With r²SCAN, we obtain for Y$_{3}$Sc$_{5}$C$_{2}$N$_{2}$S$_{4}$ (space group Cm, No. 8) an average distance from Y to its 6 nearest neighbors of 2.556 Å and an average distance from Sc to its 6 nearest neighbors of 2.528 Å.
Calculations on substitutional cobalt on the palladium site in merenskyite (palladium ditelluride) (on 1 of 9 sublattice sites) with PBEsol yield a N(E) within ~0.4 eV of E$_{F}$ of 0.476 states/eV per atom.
Calculations on a neutral indium vacancy in InSb$_{3}$S$_{6}$ (space group Cmc2$_{1}$, No. 36) (40-site supercell) with HSE06+D3(BJ) yield a calculated widest DOS gap near the Fermi level E$_{F}$ of 1.351 eV and a calculated gap between the highest occupied and lowest unoccupied levels of 0.000 eV.
With PBEsol, we obtain for MgCdTaPd9 (space group I4/mmm) a cell volume per atom of 15.1 Å3/atom.
Calculations on the (110) face of Ag-Zn-Ga compound Ag$_{5}$Zn$_{2}$Ga$_{4}$ (space group C2/m, No. 12) (d$_{slab}$ = 9.0 Å) with SevenNet-l3i5 (machine-learned potential) yield a surface energy γ of 0.50 J m⁻².
With HSE06+D3(BJ), we obtain for substitutional silicon on the arsenic site (next to 3 Se) in As$_{2}$SSe$_{2}$ (space group P$\bar{1}$, No. 2) (on 1 of 12 sublattice sites) a calculated widest DOS gap near the Fermi level E$_{F}$ of 0.487 eV and a calculated gap between the highest occupied and lowest unoccupied levels of 0.000 eV. In the lab, undoped As2SSe2 (amorphous) shows an optical gap of 1.62 eV (298 K, photon energy where absorption coefficient is about 8 cm-1, optical transmission).
With SCAN+rVV10, we obtain for a neutral Zn vacancy (site 2 of 2) in Mg3CdZn2S6 (space group R3m) (48-atom cell, from the pure elements) (remark: doubtful: it includes the strain energy of another functional's geometry) an E$_{f}$ of 4.41 eV.
With r²SCAN, we obtain for Ca$_{2}$Fe$_{2}$Ge$_{2}$N (space group C2/m, No. 12) an enthalpy of formation of -0.49 eV/atom.
With r2SCAN+rVV10, we obtain for the (110) surface of CuZnAs (space group F-43m) (10.1 Å film) a surface energy γ of 1.04 J m⁻².
Calculations on the (10$\bar{1}$0) face of Mg-Y-Pd-Cu compound Mg$_{3}$Y$_{3}$PdCu$_{2}$ (space group P$\bar{6}$2m, No. 189) (d$_{slab}$ = 19.2 Å) with v2-sregTM yield a N(E) within ~0.2 eV of E$_{F}$ of 0.985 states/eV per atom.
With HSE06, we obtain for a thin film exposing the (001) face of sodium antimony disulfide (thickness ~11 Å, Li replacing the outermost Na atoms) an EA of 4.31 eV.
Calculations on Ti5C3P2 (space group R-3m) with TASK yield a N(E) within ~0.4 eV of E$_{F}$ of 0.366 states/eV per atom.
Calculations on the V_Ce^0 defect in CeCo2P2 (space group I4/mmm) (25-atom supercell, elemental reference states) with OFR2 (remark: doubtful: it includes the strain energy of another functional's geometry) yield an E$_{f}$ of 4.00 eV.
With LDA, we obtain for the (110) face of rock-salt ruthenium monohydride (d$_{slab}$ = 8.4 Å) a N(E) within ~0.2 eV of E$_{F}$ of 0.630 states/eV per atom.
With HISS, we obtain for the (100) surface of FePt2Ni (space group I-4m2) (7.4 Å film) a WF of 4.77 eV.
With PBEsol, we obtain for the (010) face of CaIrO$_{4}$ (calcium iridium oxide) (space group P2$_{1}$/c, No. 14) (d$_{slab}$ = 5.1 Å) an ionization energy of 5.44 eV.